- Bi<sub>2</sub>Ba<sub>2</sub>O<sub>5</sub> (space group P2<sub>1</sub>/c): r²SCAN hole mass (harmonic mean over directions) 1.461 m_e
- C2N2Se (space group Pbca), on the lattice of C2N2S: r²SCAN hole mass (harmonic mean over directions) 1.760 m_e
- B<sub>2</sub>AsP (space group P-4m2): r²SCAN hole mass (harmonic mean over directions) 0.252 m_e, shear modulus (Hill average) 154.2 GPa, Young's modulus (Hill average) 347.9 GPa, elastic constant C11 375.5 GPa, elastic constant C12 21.40 GPa
- AgCuMgI<sub>4</sub> (space group Aem2): GFN1-xTB (tight binding) hole mass (harmonic mean over directions) 0.942 m_e, shear modulus (Hill average) 8.27 GPa, Young's modulus (Hill average) 21.13 GPa, highest zone-centre vibration of the computed cell 267.5 cm⁻¹, energy relative to the I-4 order 4.403 meV/atom, Poisson's ratio (Hill average) 0.277